{"formula": "clean Si(001)-(2×1) surface", "case": "reaction SiH2Cl2(g) → SiHCl2* + H* (dissociative adsorption) at facing atoms of two dimer rows (bare Si and bare Si), lateral cell area of 2.36 nm²", "xc": "transition-state theory on HSE06-D3(BJ)//r2SCAN+rVV10", "remark": "r2SCAN+rVV10 missed its lab check on barriers; a state with two lone dangling bonds may have a lower, spin-polarized form", "log10(rate/s⁻¹) per free site from the gas at 1 Torr, 600 °C": 4.0, "log10(rate/s⁻¹) per free site from the gas at 1 Torr, 800 °C": 3.5, "log10(rate/s⁻¹) per free site from the gas at 1 Torr, 1000 °C": 3.2, "log10 of the rate constant in s⁻¹ from the adsorbed state at 400 °C": 11.7, "log10 of the rate constant in s⁻¹ from the adsorbed state at 600 °C": 11.8, "log10 of the rate constant in s⁻¹ from the adsorbed state at 800 °C": 11.8}
{"formula": "α-cristobalite SiO2(101) with 4.9 single silanols per nm²", "case": "reaction O-HfBr3* + H2S → O-HfBr2(SH)* + HBr (co-reactant's ligand exchange; following O-H* + HfBr4 → O-HfBr3* + HBr; the grafted Hf is bonded to one O and one OH of the surface), 1.63 nm² cell", "xc": "transition-state theory on ωB97M-V//r2SCAN+rVV10", "remark": "r2SCAN+rVV10 missed its lab check on barriers; the products lie above the transition state", "log10(rate/s⁻¹) per free site from the gas at 1 Torr, 100 °C": -8.0, "log10(rate/s⁻¹) per free site from the gas at 1 Torr, 200 °C": -6.0, "log10(rate/s⁻¹) per free site from the gas at 1 Torr, 300 °C": -4.7, "log10(rate/s⁻¹) per free site from the gas at 1 Torr, 400 °C": -3.7, "log10 of the rate constant in s⁻¹ from the adsorbed state at 100 °C": -3.5, "log10 of the rate constant in s⁻¹ from the adsorbed state at 200 °C": -0.3}
{"formula": "Si0.5Ge0.5(100)-2×1 with one H saturating the dangling bond of each dimer atom", "case": "etch step (*Ge)Si(OH)3 + H2O(g) → *GeH + Si(OH)4(g) (H2O breaking the last Si-Ge back bond; once the site has reacted with 2 H2O), reacting Si initially has nearest neighbors O at 1.63, 1.64 and 1.64 Å and Ge at 2.39 Å and loses its bond to the one at 2.39 Å, 1.22 nm² cell", "xc": "transition-state theory on rev-vdW-DF2//r2SCAN+rVV10", "remark": "r2SCAN+rVV10 missed its lab check on barriers; one random arrangement of the alloy", "log10(r/s⁻¹) for barrier crossing per vacant site from the gas at 1 Torr and 25 °C": -11.1, "log10(r/s⁻¹) for barrier crossing per vacant site from the gas at 1 Torr and 250 °C": -5.7, "log10(r/s⁻¹) for barrier crossing per vacant site from the gas at 1 Torr and 600 °C": -2.7, "log10 of the rate constant in s⁻¹ for reaction from the adsorbed state at 25 °C": -7.0, "log10 of the rate constant in s⁻¹ for reaction from the adsorbed state at 250 °C": 0.9, "log10 of the rate constant in s⁻¹ for reaction from the adsorbed state at 600 °C": 5.1}
{"formula": "β-Si3N4(0001) surface with 6.0 NH2/nm² and 6.0 NH/nm²", "case": "reaction N-TaCl4* + NH3 → N-TaCl3(NH2)* + HCl (co-reactant's ligand exchange; following N-H* + TaCl5 → N-TaCl4* + HCl; the grafted Ta is bonded to one N of the surface; one surface proton has also moved), lateral cell area of 1.50 nm²", "xc": "transition-state theory on ωB97M-V//r2SCAN+rVV10", "remark": "r2SCAN+rVV10 missed its lab check on barriers; the products lie above the transition state; the saddle may be that of another motion", "log10(rate/s⁻¹) per free site from the gas at 1 Torr, 200 °C": -2.6, "log10(rate/s⁻¹) per free site from the gas at 1 Torr, 300 °C": -1.9, "log10(rate/s⁻¹) per free site from the gas at 1 Torr, 400 °C": -1.3, "log10 of the rate constant in s⁻¹ from the adsorbed state at 100 °C": -5.0, "log10 of the rate constant in s⁻¹ from the adsorbed state at 200 °C": -1.5, "log10 of the rate constant in s⁻¹ from the adsorbed state at 300 °C": 0.8}